First-principles data

| formula | case | functional | remark | ferroelectric switching barrier [meV per 8-atom cell] |
|---|---|---|---|---|
| Janus monolayer NbOClI of NbOI2 type with Cl on top and I on the bottom | uniform polarization reversal at fixed lattice | HSE06 on r2SCAN+rVV10 geometries | not checked against measurements; not at this method's own saddle | 31.03 |